First-principles data

The N_i–Zr_Hf complex in m-hafnia (charge +2, spin 1/2, about C1 symmetry, nucleus: Hf with 7 O at 2.02 to 2.24 Å and 1 N at 2.59 Å, 2.59 Å from the atom with the most spin) was studied in PBEsol on HSE06 geometries (remark: the isotropic part lacks core polarization), where its Hf-177 isotropic HFCC equals 15.6 MHz and its axial part (A∥ − A_iso)/2 of the ¹⁷⁷Hf hyperfine tensor equals 1.00 MHz.